DFT results

trigonal TiInN₂ (#143)
functional: r²SCAN
volume: 13.0 Å³ per atom

monoclinic Sn₂C (#4)
functional: r²SCAN
formation energy: 0.10 eV per atom

orthorhombic LiK₃Ge₂Si₂ (#62)
functional: r²SCAN
volume: 28.9 Å³ per atom

orthorhombic In₂GeO₂ (#71)
functional: r²SCAN
formation energy: -0.92 eV per atom